- PdAg₂Cl₄ (No. 64): HSE06 calculated direct band gap 2.42 eV
- NaSr2Sb (Fm-3m): r²SCAN+rVV10 E_form -0.6 eV/atom